DFT results

r2SCAN run on MgAgAu6 [P-6m2] finished: R(450 nm) = 55 %, R(550 nm) = 76 %, R(633 nm) = 85 %, R(650 nm) = 86 %
r2SCAN run on Rb3KTl2F6 [C2/m] finished: distance to the convex hull = 20 meV atom⁻¹, atomization energy per atom = 3.57 eV per atom, theoretical density = 5.27 g cm⁻³, formation enthalpy with spin-orbit coupling = -2.500 eV per atom
r2SCAN run on TaMoPt2 [Pmm2] finished: Fermi-level DOS including spin-orbit effects = 0.41 per eV per atom
r2SCAN run on Mg3RhPt2 [P-3m1] finished: Rh 4d PDOS per atom integrated over occupied states = 8.9, normalized first moment of the occupied Rh 4d projected density of states about E_F = -1.89 eV, Pt 5d PDOS per atom integrated over occupied states = 9.4, normalized first moment of the occupied Pt 5d projected density of states about E_F = -3.26 eV
r2SCAN run on yttrium indium oxide (YInO3) [P63/mmc] finished: electron band mass = 0.37 m₀
r2SCAN run on V5AlC2 [Immm] finished: R(450 nm) = 52 %, R(550 nm) = 54 %, R(633 nm) = 55 %, R(650 nm) = 55 %
GW (G₀W₀@r²SCAN) run on strontium pyrotantalate (Sr2Ta2O7) [Cmc21] finished: computed energy band gap = 5.1 eV; vs expt.: Sr2Ta2O7 (Cmcm): band gap 4.6 eV (powder)
HSE06 run on Pu(BH4)2 [R-3m] finished: computed energy band gap = 1.1 eV
r2SCAN run on SrPt2Zn [R-3m] finished: CIELAB lightness = 77, a* coordinate in CIELAB color space = -1, colour coordinate b* = 0.00, CIELAB chroma C* = 1
r2SCAN run on Ta3Mn8Zn [P3m1] finished: Ta 5d contribution to N(E_F) in states per eV per Ta atom = 0.67, Mn 3d contribution to N(E_F) in states per eV per Mn atom = 0.61, Zn 3d contribution to N(E_F) in states per eV per Zn atom = 0.019
HSE06 run on Rb2CaCl3F [Immm] finished: computed minimum direct band gap = 6.58 eV, computed fundamental gap including spin–orbit effects = 6.57 eV
r2SCAN run on LiTa2SbO8 [Cmmm] finished: V/N = 11 Å³/atom
r2SCAN run on LaTl2Sn [P4/mmm] finished: R(450 nm) = 60 %, R(550 nm) = 69 %, R(633 nm) = 72 %, R(650 nm) = 72 %
r²SCAN+rVV10 run on C10H8ClMnN3O2 [P-1] finished: nearest-neighbour C–H distance = 1.08 Å, nearest-neighbour C–O distance = 1.26 Å, nearest-neighbour C–N distance = 1.34 Å, minimum N–N interatomic distance = 1.34 Å, nearest-neighbour Mn–N distance = 2.19 Å, nearest-neighbour Mn–Cl distance = 2.48 Å
r2SCAN run on YbCu4Ga8 [I4/mmm] finished: computed energy band gap = 0.0 eV
r²SCAN+rVV10 run on BaAu4SnSb2 [P4/mmm] finished: R(450 nm) = 60 %, R(550 nm) = 60 %, R(633 nm) = 60 %, R(650 nm) = 59 %
r²SCAN+rVV10 run on UHIBr [R3m] finished: V/N = 26 Å³/atom
r2SCAN run on Sc3CoZn [Fmmm] finished: magnetization M = 0.0 μB per atom
r2SCAN run on Na3PbIn3O8 [R-3m] finished: Pb 6s PDOS per atom integrated over occupied states = 0.9, normalized first moment of the occupied Pb 6s projected density of states about the VBM = -6.38 eV, Pb 6p PDOS per atom integrated over occupied states = 1.0, normalized first moment of the occupied Pb 6p projected density of states about the VBM = -2.83 eV, In 5s PDOS per atom integrated over occupied states = 0.6, normalized first moment of the occupied In 5s projected density of states about the VBM = -4.17 eV
r2SCAN run on Y2Rh5Al2Sn [P4/mbm], 119Sn Mössbauer spectrum finished: Sn Mössbauer isomer shift with respect to CaSnO3 or SnO2 = 1.45 mm/s, Sn Mössbauer ΔE_Q = -0.61 mm/s, V_zz(Sn) = 7.35 ×10²¹ V/m², EFG asymmetry parameter η at the Sn site = 0.00
r2SCAN run on MoPt9Cu2 [P4/mmm] finished: imaginary part of the dielectric constant due to interband transitions at 0.5 eV = 117, imaginary part of the dielectric constant due to interband transitions at 0.75 eV = 83, imaginary part of the dielectric constant due to interband transitions at 1 eV = 71, imaginary part of the dielectric constant due to interband transitions at 1.25 eV = 68, imaginary part of the dielectric constant due to interband transitions at 1.5 eV = 60, imaginary part of the dielectric constant due to interband transitions at 2 eV = 30
r²SCAN+rVV10 run on SrSnTe2 [P4/mmm] finished: electron band mass = 0.17 m₀
r²SCAN+U run on LiCdWF8 [I-4] finished: magnetization M = 0.1 μB per atom
r2SCAN run on Ti2TaPd9 [P4/mmm] finished: largest sphere-integrated spin magnetisation = 0.54 μB